First-principles data

[r2SCAN+rVV10//rev-vdW-DF2] step in which adsorbed Al(CH₃)₂Cl and adsorbed RuCl₂(CO)₃ react to give adsorbed Al(CH₃)₂Cl₂ and adsorbed RuCl(CO)₃ on Al-terminated RuAl(100) (remark: the same calculation in rev-vdW-DF2 missed its lab check; close to its periodic image, so may depend on the cell's size; no saddle, as the path falls straight to the products): forward barrier on the proposed reaction coordinate, measured from the reactants adsorbed apart from each other = 0.14 eV
[RPBE//rev-vdW-DF2] the reaction Al(CH3)F* → AlF* + CH3* on Mo(321) (remark: this method puts whole depositions too far uphill): energy of reaction with all species adsorbed separately = -0.62 eV
[r2SCAN-D4//ωB97X-D3(BJ)] electron-impact cracking of LaCl₃(C₂H₄) gas to LaCl₃⁺ + C₂H₄ + 2e⁻ (remark: not checked against measurements): minimum energy thermochemically required for the reaction at 0 K = 10.53 eV
[PBE0-D3(BJ)/SMD//B3LYP-D4 with 12 explicit outer waters] H⁺ release from [In(C₃H₄N₂)(H₂O)₅]³⁺ to form [In(C₃H₄N₂)(OH)(H₂O)₄]²⁺ in aqueous solution, ligand, in any protonation state: imidazole (remark: the same calculation in ωB97M-V/SMD missed its lab check; the method's mean absolute error on like measurements is 2.2 log units): pKa (25 °C) = 4.0
[RPBE//rev-vdW-DF2] decomposition of adsorbed cyclo[CH₂CH₂CH₂CH₂CH₂CH₂] to adsorbed cyclo[CH₂CH₂CH₂CH₂CH₂CH] and adsorbed H on Si-terminated tetragonal MoSi₂(112) (remark: the reactant is unbound in this method, so this means little): activation energy (E_a) relative to the adsorbed reactant state = 1.44 eV
[transition-state theory on r2SCAN+rVV10 (no better than guessing on published processes)] clean Cu(111) vs. amorphous HfO₂ with 6.7 OH/nm², initial uptake of tetrakis(tert-butoxo)hafnium with no inhibitor, under 10 Pa of precursor (remark: this method missed its lab check on sticking probabilities; first steps on ideal surfaces, not a film's selectivity; one patch of a glass that a learned potential made; this approach missed its lab check on selectivity): log10 of the Cu(111)/HfO₂ uptake rate ratio at 150 °C = 0.0, log10 of the Cu(111)/HfO₂ uptake rate ratio at 250 °C = -1.0
[r2SCAN with half a core hole] amorphous InGaZnO4 of low density (4.75 g/cm³), O atom (neighbours Zn at 1.85 Å (which has 3 O), Ga at 1.90 Å (4 O), In at 2.12 Å (3 O); 2.68 Å from the defect) at an O vacancy (charge 0; the missing O was bonded to 2 In and 1 Zn; nearest metals In at 2.1 Å, In at 2.2 Å, Zn at 2.5 Å, Zn at 2.8 Å and Zn at 3.6 Å) (remark: such values missed their lab check; a learned potential made the glass): chemical shift of the O K absorption edge onset vs. the same atom with the defect absent = -0.59 eV, O K-edge XAS centroid shift vs. the same atom in the defect-free structure = -0.35 eV
[transition-state theory on rev-vdW-DF2//r2SCAN+rVV10] hydroxylated (010) surface of β-Ga₂O₃ with terminal and bridging OH densities of 5.8 and 5.8 nm⁻², respectively, reaction (O)2GaMe* + H2O → (O)2Ga(OH)* + CH4 (co-reactant's ligand exchange; following O-H* + GaMe3 → O-GaMe2* + CH4 and then O-H* + O-GaMe2* → (O)2GaMe* + CH4; the grafted Ga is bonded to two O and two OH of the surface), in-plane supercell area 1.37 nm² (remark: r2SCAN+rVV10 missed its lab check on barriers; a higher saddle may lie on the way; a lower path may exist; the barrier may be largely the molecule's release from another site): base-10 logarithm of the rate constant (s⁻¹) at 400 °C, with the adsorbed state as the initial state = 2.4
[rev-vdW-DF2] MoOBr_ads → MoO_ads + Br_ads on silicon-terminated Mo₃Si(110): Mo-Br bond length in the transition state (breaking bond) = 4.08 angstrom, TS imaginary mode frequency with a frozen slab (absolute value) = 37 cm-1, net Bader charge of the adsorbate at the transition state = -1.15 e, zero-point vibrational energy correction to the forward reaction barrier = -0.01 eV
[PBEsol] 3C-carborundum [F4̄3m], Cu at an interstitial site (Cuᵢ), most stable configuration on the diffusion path (remark: not checked against measurements): defect relaxation volume in charge state +1 at E_F = E_VBM = 10.1 Å3, relaxation volume of the defect with charge +1, electron chemical potential at the CBM = 9.5 Å3
[HSE06 at r2SCAN's lattice] β-trisilicon tetranitride [P6₃/m], Mg–Mg complex (Mg_Si–Mg_Si), defect charge -2, C1 point symmetry (remark: the defect has a further local mode, which wasn't calculated; further local modes may be missing): average Mg–N bond length over 3 bonds to the defect Mg = 1.928 angstrom
[r2SCAN+rVV10] monoclinic (P21/c) ZrO2 with Sr on 3.12% of the cation sites and compensating vacancies on 1.56% of the O sites, clamped to the polar phase's (111) plane at +1% biaxial strain, in its own lowest orientation, one quasi-random Zr31SrO63 cell (remark: not checked against measurements): ε_r^S (static, mean) = 21.5, static permittivity normal to the film at fixed strain, with its long axis at about 55° to the film's normal, its twofold axis at about 55° to the film's normal and the normal within its obtuse angle = 23.1, ε_∞ (mean) = 5.00, smallest principal value of ε_r^S (static) = 19.4, intermediate principal component of the static permittivity tensor (clamped) = 21.6, greatest principal value of the static relative permittivity tensor at zero strain change = 23.4
[r2SCAN on r2SCAN+rVV10 geometries] Sc substituting for Hf paired with an O vacancy at the 180° domain wall on (010) in polar orthorhombic (Pca2₁) Hf₀.₅Zr₀.₅O₂, sign change of the tetragonal order parameter at a locally Pbca wall, polar sheets in register, layer-by-layer cation order along c, charge +1 defect at (x, y, z) = (0, 0, 0) and (0.25, -0.25, 0.25) of the nonpolar parent cell, 3-fold O site, one such defect every 53 Å² of wall, O crosses the metal plane during wall migration (remark: not checked against measurements; uncorrected for its images' field, which can attract the wall): E_a for the wall step through the defect, easier direction = 0.947 eV, E_a for the wall step through the defect, harder direction = 1.024 eV, overall energy barrier for the domain wall to pass the defect, easier direction = 1.018 eV, overall migration barrier of the domain wall past the defect in the harder direction = 1.024 eV
[HSE06] monoclinic hafnium(IV) oxide [P2₁/c], Re substituting for Hf (Re_Hf), total magnetic moment 3 μB for q = 0 and 2 μB for q = -1 (remark: such values missed their lab check): lattice relaxation energy in charge state 0, starting from the relaxed structure of charge state -1 = 0.85 eV, Huang–Rhys factor for lattice relaxation after the charge-state change -1 → 0, evaluated in charge state 0 = 16, effective phonon energy ħΩ in charge state 0, along the 0/-1 configuration coordinate = 46 meV, lattice relaxation energy in charge state -1, starting from the relaxed structure of charge state 0 = 0.81 eV, Huang–Rhys factor for lattice relaxation after the charge-state change 0 → -1, evaluated in charge state -1 = 16, effective phonon energy ħΩ in charge state -1, along the 0/-1 configuration coordinate = 43 meV
[HISS] α-Al2O3 [R-3c], Ru on Al's site, net spin 0 μB at charge -1 and 1 μB at charge -2 (remark: one charge is never the lowest (negative U); the carrier changes its orbital on the way; such barriers missed their lab check, and real ones can be far lower): Marcus barrier for conduction-band electron capture by the -1 charge state = 0.10 eV
[r2SCAN+rVV10] Zn₀.₆₇Mg₀.₃₃O (wurtzite), Y content 4.17% of cation sites, compensating cation vacancies 2.08% of cation sites, zero pressure, one Zn₂₉Mg₁₆Y₂O₄₈ SQS: mean basal-plane Born effective charge of Zn (⊥ c) = 2.01 e, average Born effective charge of Zn, ∥ c = 2.05 e, mean basal-plane Born effective charge of Mg (⊥ c) = 1.88 e, average Born effective charge of Mg, ∥ c = 1.98 e, mean basal-plane Born effective charge of Y (⊥ c) = 3.32 e, average Born effective charge of Y, ∥ c = 3.66 e
[transition-state theory on RPBE//r2SCAN+rVV10] clean Si(001)-2×1, with its top layer of As, reaction N (adatom) + As (top layer) → N (top layer) + As (adatom) (an adatom's exchange into the top layer), 2.36 nm² cell (remark: not checked against measurements): log10 of the rate constant in s⁻¹ from an intermediate at 400 °C = 9.1, log10 of the rate constant in s⁻¹ from an intermediate at 600 °C = 9.9, log10 of the rate constant in s⁻¹ from an intermediate at 800 °C = 10.5, log10 of the rate constant in s⁻¹ from an intermediate at 1000 °C = 10.8
[HSE06//r2SCAN+rVV10] fluorinated wurtzite ZnO(0001), with 5.6 bridging F per nm², after adsorbing 1.8 HF per nm², removal of one surface atom as H2O(g), 1.08 nm² cell (remark: not checked against measurements; a rebuilt layer, which a real surface needn't reach; an upper bound; the polar slab has an unscreened field): minimum removal energy over the sites sampled, any ligands coming from the surface = 1.91 eV
[LC-ωPBE-D3(BJ)/SMD//B3LYP-D4] H₂O + SiF(OH)₂(OSiH₃) reaction yielding HF + Si(OH)₃(OSiH₃) in water, 1 M in pure H2O, no dissociation, no explicit solvent waters (remark: checked against only a few measurements; the continuum hydrates HF too weakly): free energy of reaction ΔG_r (T = 25 °C) = 31.8 kJ mol⁻¹
[transition-state theory on r2SCAN+rVV10] NH₂/OH/NH-terminated amorphous Si₂N₂O (1.7, 3.4 and 3.4 groups/nm², respectively), reaction N-H* + BCl3 → N-BCl2* + HCl, supercell area 1.18 nm², p_gas = 10 Pa (remark: this method missed its lab check on sticking probabilities; includes a surface proton's move; its edge-sharing tetrahedra may be unusually reactive; one patch of a glass that a learned potential made; the slab has a lower form; with estimated vibrations): activation energy for reaction out of the adsorbed state from the Arrhenius equation at 250 °C = 0.66 eV, log10 of the pre-exponential factor for the reaction from the adsorbed state in s⁻¹ at 250 °C = 13.3, log10 of the first-order rate constant for reaction of the adsorbed species, in s⁻¹, at 250 °C = 6.9
[r2SCAN+rVV10] a free-standing (110) film of 4 cation layers cut from non-polar orthorhombic (Pbcn) ZrO2, indexed on a 5.0 × 5.6 × 5.2 Å cell, bare (remark: not checked against measurements; the Pbcn crystal isn't quite a minimum; it may have no barrier to the lower form; only metastable): in-plane surface stress τ in the direction of the 5.18 Å cell vector (positive in tension) = 0.73 N/m, diagonal component of the surface stress tensor perpendicular to the 5.18 Å lattice vector (tension taken as positive) = 3.39 N/m, magnitude of the surface shear stress along the 5.18 Å cell edge = 3.87 N/m
[r2SCAN] Pca2₁ ZrO₂ with Ce on 12.5% of the cation sites, clustered on neighbouring sites, no applied stress, Zr₂₈Ce₄O₆₄ supercell, polarization reversed uniformly by way of the tetragonal phase (remark: the same calculation in r2SCAN+rVV10 missed its lab check; real films switch at far lower fields): intrinsic coercive field for forward switching, from the steepest slope of the energy path = 6.7 MV/cm, ideal coercive field from the steepest point of the switching energy profile, backward = 6.7 MV/cm
[transition-state theory on rev-vdW-DF2//r2SCAN+rVV10] native copper oxide modeled as Cu₂O(100) with 5.6 bridging OH nm⁻², reaction Ru(EtCp)2 → C14H17Ru* + H* (by C-H scission, and then H2O leaves to the gas; Ru(EtCp)2 = bis(ethylcyclopentadienyl)ruthenium) at a full inhibitor layer of ethanol (bound by EtOH + OH* → C2H5O* + H2O; 5.6 per nm²), less one molecule per cell,, supercell area 1.43 nm², p_gas = 10 Pa (remark: not checked against measurements; from a constrained structure, not a true saddle; the highest top is that of the by-product's leaving; with estimated vibrations): base-10 logarithm of the per-site net rate in s⁻¹ at 150 °C, assuming no competing reactions = -15.5, base-10 logarithm of the per-site net rate in s⁻¹ at 250 °C, assuming no competing reactions = -12.6, base-10 logarithm of the per-site net rate in s⁻¹ at 350 °C, assuming no competing reactions = -10.6
[ωB97M-V//PBE0-D3(BJ)] the gas-phase reaction Ag(dmap) + H2O → Ag(OH) + Hdmap, dmap: 1-dimethylamino-2-propoxo (remark: not checked against measurements; the saddle lies below the separated products; the reactants first form a complex; the barrier from the reactants' complex may be much higher): apparent enthalpy barrier of the single step at 298 K, relative to infinitely separated reactants = -63.6 kJ mol⁻¹, one-step Gibbs activation energy at 298 K and 1 bar with respect to the free reactants = -16 kJ mol⁻¹, one-step Gibbs activation energy at 500 K and 1 bar with respect to the free reactants = 17 kJ mol⁻¹, one-step Gibbs activation energy at 700 K and 1 bar with respect to the free reactants = 50 kJ mol⁻¹
[LAK on r2SCAN geometries] amorphous In-Ga-Zn oxide (In:Ga:Zn = 2:3:1), O atom (neighbours Ga at 1.86 Å (which has 4 O), Ga at 1.91 Å (3 O), In at 2.09 Å (6 O); 3.94 Å from the defect) at an O vacancy holding one H (charge 0; as H on metal; the missing O was bonded to 1 In, 1 Ga and 1 Zn; nearest metals In at 1.9 Å, Zn at 2.1 Å, Ga at 2.3 Å, In at 3.3 Å and In at 3.4 Å) (remark: not checked against measurements; a learned potential made the glass; it may ionize in a larger cell; this form is never the stable one in HSE06): oxygen-17 isotropic hyperfine coupling (HFC) = -58.5 MHz, oxygen-17 principal hyperfine parameter A of smallest magnitude = -49.8 MHz, ¹⁷O hyperfine tensor eigenvalue of second-largest magnitude = -50.0 MHz, ¹⁷O hyperfine tensor eigenvalue of greatest magnitude = -75.6 MHz
[CCSD(T)//ωB97X-D3(BJ)] gaseous Sr(O2CH), name: (formato)strontium (remark: not checked against measurements): first vertical ionization energy = 5.25 eV, ionization energy (adiabatic) = 5.15 eV, electron affinity at the fixed neutral geometry = 0.87 eV, adiabatic electron affinity (EA_a) = 0.91 eV, E(neutral) − E(anion) at the anion's equilibrium geometry = 0.96 eV
[DD-r2SCAN] c-elemental silicon, Zr at an interstitial site (Zrᵢ), total magnetic moment 3 μB for q = +1 and 2 μB for q = 0 (remark: the spin is unsure; such values missed their lab check): lattice relaxation energy in charge state +1, starting from the relaxed structure of charge state 0 = 0.06 eV, Huang–Rhys factor for lattice relaxation after the charge-state change 0 → +1, evaluated in charge state +1 = 2.1, effective phonon energy ħΩ in charge state +1, along the +1/0 configuration coordinate = 29 meV, lattice relaxation energy in charge state 0, starting from the relaxed structure of charge state +1 = 0.05 eV, Huang–Rhys factor for lattice relaxation after the charge-state change +1 → 0, evaluated in charge state 0 = 1.9, effective phonon energy ħΩ in charge state 0, along the +1/0 configuration coordinate = 29 meV
[optB88-vdW//rev-vdW-DF2] CF2O adsorbed on W(110) (remark: the same calculation in rev-vdW-DF2 missed its lab check; some starts fell apart, so it may be short-lived): chemisorption or physisorption energy (negative if bound) = -1.35 eV, ΔE_form (ref. H₂O(g), CH₄(g), HF(g), H₂(g)) = 1.33 eV
[RPBE on r2SCAN+rVV10 geometries] Ga on free-standing 1L h-BN with an H-passivated single-ring hexavacancy, one H on each of its 6 edge atoms (remark: the same calculation in r2SCAN+rVV10 missed its lab check): E_ads at the most favorable site, referenced to the isolated atom, positive for binding = 0.17 eV, transition-state energy relative to the isolated atom, for passage through the sheet = 0.81 eV, energy at the global minimum site vs. adatom on the pristine sheet = -0.24 eV, relative energy of the pass-through transition state (zero: adatom on pristine sheet) = 0.74 eV
[r2SCAN on HSE06 geometries] alpha-quartz silicon(IV) oxide, C–P complex (C_O–P_Si), spin-1 center in the +1 charge state, symmetry close to C1: total spin population on the C atoms = 1.67 electrons, total spin population on the O atoms = 0.27 electrons, total spin population on the P atoms = 0.05 electrons, total spin population on the Si atoms = 0.01 electrons
[ωB97M-V/SMD//B3LYP-D4] wet chemical oxidation of the Ga-As bond in GaAs (cluster model Ga(OH)₂(H₂O)-AsH₂) by aqueous H₂O₂, 4 more waters included explicitly, 1 mol dm⁻³ etchant, oxidation proceeds stepwise (remark: this method missed its lab check; includes the metal's uptake of water; the metal may hold too few waters): electronic energy of the entrance-channel complex relative to the separated-reactant asymptote = -72.4 kJ mol⁻¹, electronic energy of the first intermediate relative to the separated reactants (with the bond whole and no new group other than water on the metal after the oxidant has split) = -318.2 kJ/mol, E_el(TS2, 2 H transfers) − E_el(separated reactants) = -302.6 kJ mol⁻¹, electronic energy of the second intermediate relative to the separated reactants (with the bond whole and no new group other than water on the metal after the oxidant has split) = -341.5 kJ/mol, electronic energy of the third transition state relative to the separated reactants (Ga-O forms and Ga-As breaks) = -323.0 kJ/mol, E_elec(PC) rel. to isolated reactants = -381.2 kJ mol⁻¹
[transition-state theory on r2SCAN+rVV10] hydrogen-covered silicon (001) 2×1 surface, reaction BCl3(g) + H* → BCl2* + HCl(g) (exchange with a surface group; the two bonds swap partners) at a surface Ge atom next to Si, in-plane supercell area 2.36 nm² (remark: not checked against measurements): log rate (base 10, s⁻¹ per free site) with the gas at 1 Torr as the initial state, at 400 °C = -6.3, log rate (base 10, s⁻¹ per free site) with the gas at 1 Torr as the initial state, at 600 °C = -4.2, log rate (base 10, s⁻¹ per free site) with the gas at 1 Torr as the initial state, at 800 °C = -2.9, log rate (base 10, s⁻¹ per free site) with the gas at 1 Torr as the initial state, at 1000 °C = -2.0, base-10 logarithm of the rate constant (s⁻¹) at 400 °C, with the adsorbed state as the initial state = 2.6, base-10 logarithm of the rate constant (s⁻¹) at 600 °C, with the adsorbed state as the initial state = 4.8